Calculated properties

crystal	symmetry	system	functional	remark	defect formation enthalpy ΔH_f [eV]
NpSbTe	P4/nmm, No. 129	neutral Np vacancy, 24-atom supercell, referenced to the pure elements	SevenNet-0 (machine-learned potential)	-	2.1
In5Ga2AsSb6	Cm, No. 8	neutral Sb vacancy (site 1 of 6), 42-atom supercell, referenced to the pure elements	DFT-PBEsol	doubtful	1.8
Ba2Zn3In4Sn	P-4m2, No. 115	neutral In vacancy (site 1 of 3), 30-atom supercell, referenced to the pure elements	DFT-r2SCAN	-	1.4
Y2CuZnAs2O2	P-4m2, No. 115	neutral Zn vacancy, 32-atom supercell, referenced to the pure elements	DFT-HSE06	doubtful: it includes the strain energy of another functional's geometry	2.4
Mg7TiH16	Fm-3m, No. 225	neutral Mg vacancy (site 1 of 2), 24-atom supercell, referenced to the pure elements	rMS-RPBEl	-	1.8
Ti4NiAgAl6	Imm2, No. 44	neutral Al vacancy (site 3 of 6), 24-atom supercell, referenced to the pure elements	DFT-HSE06	doubtful: it includes the strain energy of another functional's geometry	2.4
PbCdSeTe	P1, No. 1	neutral Te antisite on the Cd site (site 2 of 3), 36-atom supercell, referenced to the pure elements	MACE-MPA-0 (machine-learned potential)	doubtful: it includes the strain energy of another functional's geometry	1.6
SnSiGe2	Pm	neutral Ge-on-Si antisite (next to 4 Ge), 32-atom cell, from the pure elements	DFT (LDA)	doubtful: it includes the strain energy of another functional's geometry	-0.1
FeNiZn2	P4mm	neutral Fe vacancy, 32-atom cell, from the pure elements	BEEF-vdW	doubtful: it includes the strain energy of another functional's geometry	1.2
TiPt3Si6	P3m1, No. 156	neutral Si vacancy (site 5 of 6), 30-atom supercell, referenced to the pure elements	DFT-PBEsol	-	1.3
HfCoAl2	P4/mmm, No. 123	neutral B interstitial, 32-atom supercell, referenced to the pure elements	DFT-HSE06	doubtful: it includes the strain energy of another functional's geometry	0.6
Ga7N2P2As3	P1, No. 1	neutral P antisite on the N site (site 1 of 2), 28-atom supercell, referenced to the pure elements	PBEsol+D3(BJ)	doubtful: it includes the strain energy of another functional's geometry	-0.1